Simulation summary

## RbNaSr2Br6 (space group R3)
hybrid DFT (HSE06) results
theoretical energy band gap: 5.67 eV

## Ca3Al2Si3O12 (space group Ia-3d)
hybrid DFT (HSE06) results
theoretical energy band gap: 7.07 eV

## Gd2(CO3)3 (space group I2_13)
hybrid DFT (HSE06) results
theoretical energy band gap: 7.56 eV

## BiSeAt (space group P3m1)
r2SCAN+rVV10 results
theoretical energy band gap: 1.56 eV

## Na2BCl5 (space group Cm)
r2SCAN+rVV10 results
theoretical energy band gap: 4.64 eV

## CoRhSb2 (space group Pmma)
hybrid DFT (HSE06) results
theoretical energy band gap: 0.00 eV

## ZrTi2Ni2Pd2As4 (space group Pm)
hybrid DFT (HSE06) results
theoretical energy band gap: 0.00 eV

## La4Zn2In (space group R-3m)
DFT (r2SCAN) results
theoretical energy band gap: 0.00 eV